{"formula": "hexagonal AlCuZr(10-10) surface", "sg": "No. 189", "case": "11.3 Å thick film", "xc": "DFT (PBEsol)", "calculated band gap [eV]": 0.0}